Calculated properties

| Compound | Space group | System | Functional | Remark | Result | expt. |
|---|---|---|---|---|---|---|
| tin gallium oxide SnGa2O4 | Ama2 | - | HSE06@PBE | - | calculated band gap 4.06 eV | - |
| AuGaSSe | Cm | - | r2SCAN+D3(BJ) | doubtful | density of states within about 0.2 eV of the Fermi level 0.089 states/eV per atom | - |
| zincblende tin carbide | F-43m | - | PET-OMat-S (machine-learned potential) | - | volume 16.4 Å³/atom | - |
| zincblende aluminum phosphide | F-43m | - | hybrid DFT (HSE06) | - | calculated smallest direct gap 4.340 eV | smallest direct gap = 3.6 eV (cubic, 4.2 K, at Γ point) |
| Ba2HfZrO6 | Fm-3m | -3% biaxial strain in the (001) plane, other dimensions held | DFT (PBEsol) | doubtful | hole mass (harmonic mean over directions) 1.134 m_e | - |
| lanthanum yttrium chromium oxide La2YCr3O9 | P63cm | - | DFT (r2SCAN) | - | net magnetic moment 0.60 μB/atom | - |
| WCoPtNi intermetallic | Pmmm | biaxial ε_∥ = -0.8%, (001) plane | MACE-MPA-0 (machine-learned potential) | - | energy relative to the unstrained cell 2.219 meV/atom; mean in-plane stress, positive in tension -3.429 GPa | - |
| Mo4SeTe7 | Pm | - | r2SCAN+rVV10 | doubtful: it includes the strain energy of another functional's geometry | formation energy -0.30 eV/atom | - |
| Mg3SeTe2 | P3m1 | biaxial ε_∥ = +1%, (0001) plane | BLYP | - | volume 33.5 Å³/atom | - |
| Al2B3N3P2 | Cm | at 15 GPa | DFT (r2SCAN) | - | volume 9.4 Å³/atom | - |
| iron | I4/mmm | under uniaxial strain of -0.8% in the [100] direction | DFT (PBE) | - | net magnetic moment 0.00 μB/atom | Fe (bct, I4/mmm): saturation moment per atom = 2.2 μB (40 K, 0.8 nm film on MgO(001), Au capped, polarised neutron reflection) |
| HfNiGe2 | Pmn21 | -2.4% uniaxial strain along [001] | DFT (PBEsol) | - | volume 15.4 Å³/atom | - |